Calculated properties

r2SCAN+rVV10 predicts that the band of the bend of CH bonded to three C (mixed with the motion of the slab's own bonds; 32 modes per cell) on diamond C(111):H surface (one H per top-layer C) (0.9 nm² surface cell) has an intensity-weighted mean harmonic frequency of 1235 cm⁻¹ and a harmonic wavenumber with deuterium substituted for hydrogen of 999 cm⁻¹. optB88-vdW//rev-vdW-DF2 predicts that the reaction Ti(N(CH3)2)3(Cp)* → Ti(CH3NCH2)(N(CH3)2)2(Cp)* + H* on Al-terminated γ-TiAl(110) (remark: this method puts whole depositions too far uphill) has a surface reaction energy ΔE, each adsorbate in its own cell of -0.19 eV. PBEsol + Boltzmann transport gives SrNi3Ge2 (space group No. 194) (remark: the same calculation in r2SCAN missed its lab check) an electron-phonon resistivity at 673 K along [100] of 23.6 μΩ·cm, a ρc(673 K), phonon-limited of 383 μΩ·cm and a direction-averaged phonon-limited resistivity at 673 K of 34.3 μΩ·cm. HSE06 on r2SCAN geometries gives an O atom (bonded to 3 Ga at 1.82 to 1.89 Å) in amorphous ternary oxide containing indium and gallium in a mole ratio of 1 to 5 (undefected host, quenched structure no. 1) (remark: such values missed their lab check; a learned potential made the glass) a ¹⁷O NMR quadrupolar coupling parameter C_Q of 5.47 MHz. RPBE//rev-vdW-DF2 predicts that the reaction Ru(dmpd)2* → Ru(CH3C(CH)CHC(CH2)CH3)(dmpd)* + H* on Ru(0001) precovered with 10.1 H per nm² (1.59 nm² cell, dmpd: 2,4-dimethylpentadienyl) (remark: the barrier may be too high, as the path starts above the reactants' lowest state; the search may have missed a lower arrangement of the layer; any barrier to entering the layer is left out; only an estimate, as no saddle converged) has a transition-state energy relative to the gas-phase reactant of 2.63 eV. PBEsol ΔSCF on r2SCAN+rVV10 geometries gives a Cl atom (bonded to Ta, and to Ti of the surface; one of 4 alike) of intact adsorbed TaCl5 on clean (100)-oriented TiN surface (at a coverage of 0.86/nm²) (remark: its lab check passed, but had no case like this) a Cl 2p3/2 BE (vs. EF, one-point calibration to experiment) of 199.28 eV. optB88-vdW//r2SCAN+rVV10 predicts that the reaction O-H* + HfCp(NMe2)3 → O-Hf(C5H5)(NMe2)2* + HNMe2 (HfCp(NMe2)3 = (cyclopentadienyl)tris(dimethylamido)hafnium) on amorphous HfO2 with 6.7×10¹⁴ OH/cm² (surface cell area 1.19 nm²) (remark: r2SCAN+rVV10 missed its lab check on barriers; a lower path may exist; includes a rearrangement of the surface; one patch of a glass that a learned potential made) has an activation barrier from the adsorbed state of 0.02 eV. hybrid DFT (HSE06) predicts that interstitially incorporated H close to where the Al2O3 film meets the 4H-SiC(0001) substrate (5.2 Å into the 4H-SiC from interface 1, the Si face, (0001), of 4H-SiC against Al2O3, bonded to 1 C + 1 Si at charge +1, bonded to 4 Si at charge -1) (remark: one site in one model) has a total spin moment in charge state +1 of 0.00 Bohr magnetons, a d_min of the H atom (bond to C, q = +1) of 1.113 Å and an IAO charge of the H atom, charge state +1 of 0.25 e. LAK on r2SCAN geometries predicts that a Ga atom (bonded to 4 O; 3.73 Å from the defect) at interstitial H (charge -1; as H on metal; nearest metals Zn at 1.6 Å, In at 2.0 Å, Zn at 3.0 Å, Ga at 3.1 Å and Zn at 3.2 Å) in a-InGaZnO (In:Ga:Zn = 5:1:6) (remark: such values missed their lab check; a learned potential made the glass; usually not the lowest form at this charge) has a nuclear quadrupole coupling constant C_Q of ⁷¹Ga of 22.5 MHz. PBE0-D3(BJ) on r2SCAN+rVV10 geometries predicts that the reaction Si-O + HBr → Si-Br + H-O of one molecule with one Si-O bond in organosilicate glass (SiCOH) with CH2 as a quarter of its bridges (modelled as Si32C16O48H32) (at one 1.62 Å bond picked as typical, with the attacked Si bonded to 4 O, and the leaving O to 2 Si at an angle of 136° to the bond) (remark: barely checked against measurements; the glass is a bond-switching model; probably about 0.2 eV too low, to judge by coupled cluster on molecules; the attacked bond doesn't fully break) has a reaction barrier measured from the free molecule and the empty glass of 1.34 eV and a ΔE‡ relative to the molecule's lowest minimum beside the bond of 1.04 eV. PBE0-D3(BJ)/SMD//B3LYP-D4 with no outer waters and a literature proton hydration energy gives the aqueous ionization of [Ce(C3H2O4)(H2O)8]⁺ to [Ce(C3H2O4)(OH)(H2O)6] and H⁺ accompanied by H2O loss (ligand, in any protonation state: malonate) (remark: the same calculation in ωB97M-V/SMD missed its lab check; the method's mean absolute error on like measurements is 4.1 log units) a pKa value at 25 °C of 11.4. HSE06 (relaxed in HSE06) predicts that nitrogen incorporated in place of oxygen in an amorphous Ga-Zn-O network (Ga-to-Zn ratio of 1 to 5) (site: O, original coordination: 4 Zn (1.85, 1.94, 2.02, 2.44 Å)) (remark: a learned potential made the glass; not checked against measurements, and a related check on crystals missed; the RPA puts such levels lower in energy; one site in one model; includes a lasting rearrangement of the glass) has an E_CBM - E(+1/-1) of 0.91 eV. CCSD(T)//PBE0-D3(BJ) gives the gas-phase reaction OsCp2 + H2O → OsCp(OH) + CpH (remark: not checked against measurements) an enthalpy change of the reaction at 298 K of 264.4 kJ mol⁻¹. rev-vdW-DF2 gives Mo(CO)6 on CO-precovered Mo(110) (9.1 CO/nm²) (supercell area of 1.75 nm²) a net Bader charge of the adsorbate of -2.40 e, a work function change upon adsorption, ΔΦ of -0.28 eV and a highest-frequency harmonic mode of the adsorbate of 2064 cm⁻¹. DFT (PBEsol) predicts that Hf0.5Zr0.5O2 (polar orthorhombic, Pca2_1) co-doped with Y on 6.25% and Ge on 3.12% of cation sites, with charge-compensating vacancies on 1.56% of the O sublattice (zero external stress, one Zr15Hf14Y2GeO63 SQS supercell, one domain, index 1 for the long axis and 3 for the polar axis, pointing along P relative to fluorite) (remark: not checked against measurements) has a piezoelectric tensor component e31 of -1.38 C/m2, a piezoelectric tensor component e32 of -1.39 C/m2, a piezoelectric tensor component e15 of -0.16 C/m2 and a piezoelectric tensor component e24 of 0.63 C/m2. DFT (PBEsol) predicts that Cl on the Si site at the (110) twin boundary in MnP-type NiSi (areal solute density 1/0.68 nm⁻²) (remark: not checked against measurements) has a min E_seg vs. substitutional solute in bulk NiSi (E_seg < 0: segregation favored) of -0.41 eV.